- tantalum monocarbide (TaC) (space group #225), diffusion of interstitial Ga: DFT-r2SCAN Bader charge of Ga (at the transition state) 0.70 e, magnetic moment of Ga (at the transition state) 0 μB, relaxation volume (at the transition state) 22.3 Å³, shortest Ga-C distance (at the transition state) 1.82 Å, shortest Ga-Ta distance (at the transition state) 2.23 Å
- gallium(III) nitride (GaN), Sn atom occupying a Ga lattice site neighboring a Be atom occupying a Ga lattice site, charge state 0: DFT-r2SCAN Bader charge of Ga (one atom 3.9 Å from the defect's centre) 1.60 e, Bader charge of Ga (mean over 2 atoms 4.1 Å from the defect's centre) 1.61 e, Bader charge of Ga (mean over 2 atoms 4.5 Å from the defect's centre) 1.61 e, Bader charge of N (one atom 4.6 Å from the defect's centre) -1.61 e, Bader charge of Ga (one atom 4.7 Å from the defect's centre) 1.61 e
- interstitial Ga in amorphous TiO2, defect charge +3, ensemble average over cells: DFT-r2SCAN (remark: a learned potential made the glass) Bader charge of Ga (at the start of migration) 2.01 e, net spin moment (at the start of migration) 0.0 μB, distance from Ga to its nearest atom (at the start of migration) 1.85 Å, strain energy of the glass (at the start of migration) 3.58 eV
- isolated Ga atom dissolved in a-SiO2 (OH:Si = 1:6), defect charge +1, ensemble average over cells: DFT-r2SCAN (remark: the glass is a bond-switching model) Bader charge of Ga (at the transition state of migration) 0.95 e, net spin moment (at the transition state of migration) 0.0 μB, distance from Ga to its nearest atom (at the transition state of migration) 2.07 Å, strain energy of the glass (at the transition state of migration) 1.94 eV
- gallium(III) arsenide (GaAs), Ag atom occupying a Ga lattice site, charge -2, atom: Ga with 4 As at 2.40 to 2.47 Å, 4.0 Å from the defect: DFT-r2SCAN Bader charge of Ga (ground state) 0.66 e, change in the Bader charge of Ga (from the perfect crystal) -0.01 e